First-principles data

According to HSE06 hybrid DFT, a neutral Mg vacancy in Mg2STe (I-42d) (32-atom cell, from the pure elements) has an E_form of 4.23 eV. At the PET-OMAD-S (machine-learned potential) level, a neutral V-on-Al antisite in V2AlC MAX phase (P63/mmc) (32-atom cell, from the pure elements) shows an E_form of 1.07 eV. According to r2SCAN meta-GGA, a neutral tin vacancy defect in tin antimonide (SnSb11) (P3m1) (supercell size: 48 atoms, chemical potential limit: Sb-rich) has an E_form of 1.60 eV. According to BEEF-vdW, neutral interstitial aluminum in Sr-Mg-Au-Al compound SrMg2Au4Al (R-3m) (32-atom host supercell, chemical potentials taken from the elemental phases) (remark: doubtful: it includes the strain energy of another functional's geometry) has an E_form of 0.81 eV. According to r2SCAN meta-GGA, a neutral cadmium vacancy defect (site 2 of 3) in ordered Mg0.25Cd0.75Se (P3m1) (32-atom host supercell, chemical potentials taken from the elemental phases) has an E_form of 3.93 eV. At the r2SCAN meta-GGA level, neutral gold on the indium site in Au-Zn-In compound Au2Zn2In (P4/mbm) (30-atom host supercell, chemical potentials taken from the elemental phases) shows an E_form of -0.14 eV. According to HSE06 hybrid DFT, a neutral titanium vacancy defect in Ti-Nb-Sn compound Ti2NbSn (Fm-3m) (32-atom host supercell, chemical potentials taken from the elemental phases) (remark: doubtful: it includes the strain energy of another functional's geometry) has an E_form of 2.12 eV. At the DFT (PBEsol) level, a neutral oxygen vacancy defect (next to 1 Te) in rubidium tellurate (Rb2TeO4) (I4/mmm) (35-atom host supercell, chemical potentials taken from the elemental phases) shows an E_form of 1.16 eV. According to r2SCAN+SOC, a neutral Ba vacancy (12-fold site) in Ba3Ti2S7 (I4/mmm) (24-atom cell, from the pure elements) (remark: doubtful: it includes the strain energy of another functional's geometry) has an E_form of 7.56 eV. According to vdW-DF-cx, neutral copper on the rhodium site (8-fold site) in Rh-Cu-Al compound Rh3CuAl2 (P4/mmm) (24-atom host supercell, chemical potentials taken from the elemental phases) (remark: doubtful: it includes the strain energy of another functional's geometry) has an E_form of 0.38 eV. According to PET-OMat-S+D3(BJ) (machine-learned potential), a neutral selenium vacancy defect in a sheet of boron monoselenide (BSe) (supercell size: 36 atoms, chemical potential limit: B-rich) has an E_form of 3.96 eV. According to SCAN+rVV10, a neutral Se vacancy in Cr2S3Se (P3m1) (24-atom cell, from the pure elements) (remark: doubtful: it includes the strain energy of another functional's geometry) has an E_form of 1.07 eV.